DFT results

Task: estimate the r2SCAN on r2SCAN+rVV10 geometries result for a Si atom (in H7NSi3; bonded to 2 H and N, and to Si and Ni of the surface) of reacted trisilylamine (split into H7NSi3 (on Ni and Si), H (on Si) and H (on Ni)) on bare NiSi(010), in the setting Pnma, whose b is the shortest axis (coverage 0.89 per nm²) (remark: the thin slab distorts; the surface is metastable, as it has a lower form; other products may be lower).
Answer: ground-state QTAIM charge of Si 1.69 e, Bader charge of Si with the core hole (hole charge included) 0.81 e and number of electrons gained by the adsorbate on core-hole formation from Bader analysis, which overestimates the charge transfer 1.05

Task: estimate the B3LYP-D4/C-PCM result for Si nitride Si-N bond cleavage by HF2⁻ (Si(OH)F2-NHSiH3 cluster, aqueous phase) (extra explicit waters: 3, etchant: 1 M, mechanism: associative) (remark: this method missed its lab check; ωB97M-V's Si-N barriers are far below those from measured etch rates).
Answer: rise in G at 25 °C evaluated between the same two points as the ωB97M-V barrier 27.0 kJ mol⁻¹

Q: What does DFT-HSE06 give for Se-substitutional Ge in freestanding ML InSe (remark: not checked against measurements)?
A: The formation energy when neutral (from diamond-structure Ge and solid Se) is 2.92 eV.

Task: estimate the LAK + Boltzmann transport with a constant relaxation time result for Y3NiAl3Ge2 (space group P-62m, #189) (relaxed using the r2SCAN functional) (remark: the same calculation in r2SCAN missed its lab check on Hall coefficients for a constant mean free path; a component's sign depends on the scattering that is assumed).
Answer: low-field Hall coefficient R_0 for H ∥ a at T = 295 K 0.471 ×10⁻¹⁰ m³/C, ordinary Hall coefficient R_0 in the low-field limit (T = 295 K, H ∥ c, negative for electrons) -2.86 ×10⁻¹⁰ m³/C and low-field ordinary Hall constant at 295 K, averaged over field directions (positive if hole-like) -0.639 ×10⁻¹⁰ m³/C

Task: estimate the PBE0-D3(BJ) result for the gas-phase reaction Mo(NMe2)4 → Mo(NMe2)3 + NMe2.
Answer: Mo-N internuclear distance to the outgoing ligand in the undissociated reactant 1.934 Å, total Wiberg-Mayer bond index to the leaving ligand 0.99, relaxed bond stiffness (inverse compliance) of the bond being cleaved 339 N/m, Q_Bader(L), L = leaving ligand, reactant geometry -0.47 e and bond snapping energy (electronic, unrelaxed fragments) 368 kJ mol⁻¹

Q: What does rev-vdW-DF2 give for the RhSi(011) surface reaction cyclo[CH(SiH2)CHCHCHCH]* → cyclo[CH(SiH)CHCHCHCH]* + H* (MnP-type phase, silicon termination, unit cell with b < a < c) (remark: this method missed its lab check)?
A: The forward activation barrier from the adsorbed reactant is 0.50 eV.

Q: What does r2SCAN+rVV10 give for the reaction O-H* + HfCl4 → O-HfCl3* + HCl at a full inhibitor layer of acetylacetone (enol) (bound by Hacac + OH* → C5H7O2* + H2O; 3.6 per nm²) on amorphous Al2O3 surface with an OH density of 7.2 nm⁻² (cell footprint 1.11 nm²) (remark: not checked against measurements; one patch of a glass that a learned potential made; the slab has a lower form)?
A: The transition-state energy relative to the separated reactants is 0.69 eV, the activation energy E_a referenced to the adsorbed state is 2.29 eV, the change in transition-state energy on inhibition, inhibited minus uninhibited, most favourable site on each surface is 2.38 eV, the reaction energy before product desorption, relative to the separated reactants is 0.48 eV and the overall energy change of reaction from isolated reactants to isolated products is 0.40 eV.

Q: What does ωB97M-V//r2SCAN+rVV10 give for iPrOH adsorbed on β-Si3N4(0001) with 6.0 OH and 6.0 NH per nm² (coverage 0.67 per nm², intact) (remark: not checked against measurements; the surface is metastable, as it has a lower form)?
A: The ΔE_ads (negative means binding) is -0.83 eV.

Q: What does DFT-r2SCAN give for a Ga atom (neighbours O at 1.85, 1.85 and 1.87 Å; nearest metal Zn at 3.07 Å; 1.76 Å from the defect) with the most spin in its sphere at an O vacancy (charge +1; the missing O was bonded to 1 Ga and 2 Zn; nearest metals Ga at 1.8 Å, Zn at 2.0 Å, Zn at 2.3 Å, Zn at 3.1 Å and Zn at 3.1 Å) in amorphous InGaZnO_x (In/Ga/Zn molar ratio 1/1/4) (remark: a learned potential made the glass; this form is never the stable one in HSE06)?
A: The s-orbital spin population in the atom's PAW sphere is 0.101 electrons, the spin-up minus spin-down p occupancy of the atom's PAW sphere is 0.106 electrons and the d-orbital spin population in the atom's PAW sphere is 0.005 electrons.

Q: What does r2SCAN+rVV10 give for a full inhibitor layer of aniline (bound by aniline + OH* → C6H6N* + H2O) on hydroxylated ZrO2(-111) in the monoclinic phase, with 4.5 bridging OH/nm² (supercell area 1.33 nm², surface density 2.3 molecules per nm²)?
A: The average length of the N–Zr bonds anchoring the molecules to the surface is 2.18 Å, the average length of the C–Zr bonds anchoring the molecules to the surface is 2.80 Å, the mean q_B of the largest adsorbed fragment of each molecule is -0.63 e and the change in the cell's dipole moment from the uninhibited surface (positive if its positive end points outward) is -0.12 e Å.

Task: estimate the transition-state theory on r2SCAN+rVV10 result for the reaction [CH3O3S]* + HfCp(NMe2)3 → NMe2* + [CH3O3S]Hf(C5H5)(NMe2)2 (HfCp(NMe2)3 = (cyclopentadienyl)tris(dimethylamido)hafnium) at a full inhibitor layer of methanesulfonic acid (bound by MeSO3H + OH* → CH3SO3* + H2O; 3.4 per nm²) on amorphous SiO2 surface with an OH density of 4.1 nm⁻² (10 Pa gas pressure, 1.45 nm² cell) (remark: not checked against measurements; an unconfirmed saddle; one patch of a glass that a learned potential made; the slab has a lower form; with estimated vibrations).
Answer: log10 of net reaction events per site per second at 150 °C, disregarding competing reactions -13.4, log10 of net reaction events per site per second at 250 °C, disregarding competing reactions -11.8 and log10 of net reaction events per site per second at 350 °C, disregarding competing reactions -10.7

Task: estimate the RPBE on rescaled r2SCAN geometries result for a freestanding 0.63-nm-thick (100)-oriented thin film of Mo (space group Im-3m, #229) (slab of 4 atomic layers, ordered F adlayer (10.1 atoms/nm²) on the top surface, 300 K, transport along [001]) (remark: not checked against measurements).
Answer: Sharvin conductance per unit width 6.97 G₀/nm, area-specific ballistic conductance G_bal/A 0.851 ×10¹⁵ S/m², ballistic conductance per unit area relative to bulk 0.682 and σ/σ_bulk in the constant relaxation time approximation with τ = τ_bulk 0.437

Task: estimate the DLPNO-CCSD(T)/CBS//B3LYP-D4 plus ωB97M-V/SMD solvation with no outer waters and a literature proton hydration energy result for the protolytic equilibrium [CrO2(OH)2] ⇌ [CrO3(OH)]⁻ + H⁺ in aqueous medium (remark: the same calculation in ωB97M-V/SMD missed its lab check; the method's mean absolute error on like measurements is 4.4 log units; a large T1 diagnostic).
Answer: negative base-10 logarithm of the acid dissociation constant at 25 °C -4.1

Q: What does harmonic transition-state theory on rev-vdW-DF2 give for the reaction AlH(CH3)I* → AlHI* + CH3* on Al-terminated γ-TiAl(110) (remark: this method missed its lab check on barriers)?
A: The log10 of the forward rate constant in s⁻¹ at 200 °C is 8.3, the log10 of the forward rate constant in s⁻¹ at 300 °C is 9.0, the log10 of the forward rate constant in s⁻¹ at 400 °C is 9.5, the log10 of the reverse reaction rate per site in s⁻¹ at unit coverages and 300 °C is 11.6 and the log10 of the reactive sticking probability at 300 °C is 0.0.

Q: What does transition-state theory on rev-vdW-DF2//r2SCAN+rVV10 give for the reaction O-H* + HfCpCl3 → O-Hf(C5H5)Cl2* + HCl (HfCpCl3 = trichloro(cyclopentadienyl)hafnium) on amorphous TiO2 surface with an OH density of 4.1 nm⁻² (10 Pa gas pressure, 1.46 nm² cell) (remark: not checked against measurements; one patch of a glass that a learned potential made; with estimated vibrations)?
A: The E_a,des of the gaseous product at 250 °C (Arrhenius) is 0.40 eV and the log10 of the rate coefficient for desorption of the gaseous product in s⁻¹ at 250 °C is 12.1.

Q: What does RPBE ΔSCF on r2SCAN+rVV10 geometries give for a C atom (bonded to F, and to O and Ir of the surface) of intact adsorbed CF on (111) surface of iridium with 25% of its fcc hollows occupied by oxygen in a 2×2 superstructure (adsorbed at a surface density of 0.98 × 10¹⁴ per cm²) (remark: not checked against measurements; at best metastable, as a reacted form is lower; a bond of the surface opens)?
A: The carbon 1s core-electron binding energy shift (ΔCEBE) from C bonded to 4 H in gaseous CH4, after addition of the work function of the surface without adsorbate is 1.68 eV.